DD-RSH-CAM run on C5H8F4N2O [C2/c], at 1 GPa finished: calculated minimum direct band gap = 9.908 eV
rMS-RPBEl run on Ac2SiI2 [P-3m1], (0001)-plane biaxial strain: +2%, cell clamped out of plane finished: calculated minimum direct band gap = 0.628 eV
PBEsol run on Ba3WO6 [Fm-3m] finished: calculated minimum direct band gap = 2.698 eV
WC run on Zn3Pb5S8 [Pm] finished: calculated minimum direct band gap = 1.445 eV
M11 run on C18H16O4S2 [P21/c], under an applied pressure of 2 GPa finished: calculated minimum direct band gap = 8.081 eV
HSEsol run on C10H12P2O4 [P-1], at 2 GPa finished: calculated minimum direct band gap = 4.385 eV
rVV10 run on C4Te6 [P21/c], at 2 GPa finished: calculated minimum direct band gap = 0.288 eV
HSE06 run on Al6GaP4As3 [R3m], -1.6% equibiaxial strain in (0001) finished: calculated minimum direct band gap = 2.837 eV, E_strain = 6.823 meV/atom, mean in-plane stress σ∥ (positive = tensile) = -3.188 GPa